{"compound": "amorphous InGaZnO4 (cooled at 270 K/ps)", "system": "O atom (bonded to 3 In and 1 Ga; 3.13 Å from the defect) at an O vacancy holding two H (charge 0; as two H on metals; the missing O was bonded to 2 In, 1 Ga and 1 Zn; nearest metals Ga at 1.8 Å, In at 2.2 Å, In at 2.3 Å, Zn at 2.3 Å and In at 3.6 Å)", "method": "DFT (r2SCAN)", "remark": "such values missed their lab check; a learned potential made the glass", "¹⁷O QCC (C_Q) [MHz]": 1.97, "electric field gradient asymmetry parameter": 0.61}